Calculated properties

CaMg₂Si₂ (I4/mmm, tetragonal) / DFT (r2SCAN) / interband ε2 (3 eV): 13 / interband ε2 (5 eV): 7.5
BaSn₂F₆ (C2/c, monoclinic) / r²SCAN + SOC / valence spin splitting: 0.00 meV / valence spin splitting coefficient α: 0.00 eV Å / conduction spin splitting: 0.00 meV / conduction spin splitting coefficient α: 0.00 eV Å